Computed values

1. InMe3 adsorbed on bare monoclinic ZrO2(-111), adsorbed as the whole molecule, 0.75 per square nanometre: rev-vdW-DF2//r2SCAN+rVV10 (remark: not checked against measurements) E$_{slab}$+ads − E$_{slab}$ − E$_{ads}$,free -1.14 eV
2. an extra Al atom in amorphous W2C, relaxed from the largest voids, mean over sites: r2SCAN (remark: a learned potential made the glass) q$_{Bader}$(Al) at the energy minimum 2.11 e, volume assigned to aluminum at rest by Bader partitioning of the charge density 4.8 Å³, magnetic moment of Al at rest 0.0 Bohr magnetons, shortest interatomic distance from Al after relaxation 2.03 angstrom
3. gas-phase dissociative ionization e⁻ + SnMe3(SiH3) → SnMe3 + SiH3⁺ + 2 e⁻: CCSD(T)//ωB97X-D3(BJ) (remark: not checked against measurements) 0 K thermochemical threshold energy 10.98 eV
4. single Li atom on freestanding 1T-PtSe$_2$ monolayer with two Se vacancies at nearest sites on opposite faces: HSE06+rVV10 on r2SCAN+rVV10 geometries (remark: the same calculation in r2SCAN+rVV10 missed its lab check) E$_{bind}$ at the most favourable binding site, free-atom reference, positive when bound 3.12 eV, ΔE at the most stable site, relative to an adatom on the defect-free sheet -1.12 eV
5. bare Mo(110) surface, reaction Mo(CO)6 → Mo(CO)5* + CO* at a full inhibitor layer of (dimethylamino)trimethylsilane (bound by SiMe3(NMe2) → SiC5H14N* + ½ H2; 2.0 per nm²), 1.54 nm² supercell, gas pressure 10 Pa: transition-state theory on r2SCAN+rVV10 (remark: not checked against measurements; from a constrained structure, not a true saddle; its electronic state is in doubt; the inhibitors move aside, over an unknown barrier; the rate leaves out the wait in a deeper state, so may be far too fast; the top may be a constrained point on the way into the layer; with estimated vibrations) log10 of net reaction events per site per second at 150 °C, disregarding competing reactions -4.9, log10 of net reaction events per site per second at 250 °C, disregarding competing reactions -4.3, log10 of net reaction events per site per second at 350 °C, disregarding competing reactions -3.9
6. α-cristobalite SiO$_2$(101) surface with 4.9 single silanol groups per nm², C atom (in C7H11HfN; bonded to H, 2 C and Hf; one of 5 alike) of the adsorbed product of the step O-Hf(C5H5)(NMe2)2* + H → O-Hf(C5H5)(NMe2)* + HNMe2 (earlier: HfCp(NMe2)3 binds at O-H and loses NMe2 as HNMe2), adsorbate coverage of 0.61 per nm²: r2SCAN on r2SCAN+rVV10 geometries (remark: the product may have lower forms) initial-state Bader charge of C (no core hole) -0.14 e, q$_{Bader}$(C) with the core hole (hole charge included) -1.29 e, Bader electrons gained by the adsorbate upon core-hole creation (overestimates the charge transfer) 0.14, spread of the C 1s initial-state shifts across like atoms (highest minus lowest) 0.24 eV
7. Ga$_8$Ag$_3$Y$_3$ (Immm), crystal structure from r²SCAN, cell edges a, b, c in order of increasing length: PBEsol + Boltzmann transport with a constant mean free path (remark: the same calculation in r2SCAN missed its lab check) ordinary Hall effect (OHE) coefficient in a weak a-axis magnetic field at 295 K (negative for electrons) -19.7 ×10⁻¹⁰ m³/C, ordinary low-field Hall coefficient R$_H$ for B ∥ b at 295 K (negative for electrons) -9.15 ×10⁻¹⁰ m³/C, ordinary weak-field Hall coefficient at 295 K with the field along the c axis (negative for electron-like carriers) -7.76 ×10⁻¹⁰ m³/C, low-field ordinary Hall constant at 295 K, averaged over field directions (positive if hole-like) -12.2 ×10⁻¹⁰ m³/C
8. wurtzite GaN with La on 16.7% of the cation sites, (0001) film at -2% biaxial strain, one quasi-random Ga40La8N48 cell: r2SCAN+rVV10 (remark: not checked against measurements) static relative permittivity ε$_r$ normal to c at constant strain 12.35, static dielectric constant along c at fixed strain 14.15